According to rev-vdW-DF2, the reaction SiN(CH3)2* + H* → HN(CH3)2* + Si* on Si-terminated CoSi2(111) (remark: this method missed its lab check) has a ΔE‡ from the separately adsorbed reactants of 1.05 eV.

According to transition-state theory on rev-vdW-DF2//r2SCAN+rVV10, tetrakis(tert-butoxo)hafnium adsorbed on a full inhibitor layer of trimethoxy(propyl)silane (bound by Si(nPr)(OMe)3 → SiC6H15O3* + ½ H2; 1.9 per nm²), less one molecule per cell, on bare Ru(0001) (1.57 nm² cell) (remark: not checked against measurements; with estimated vibrations) has an Arrhenius desorption activation energy of the intact molecule at 250 °C of 0.89 eV, a log10 of the rate constant for non-dissociative desorption in s⁻¹ at 150 °C of 10.1 and a log10 of the rate constant for non-dissociative desorption in s⁻¹ at 250 °C of 12.2.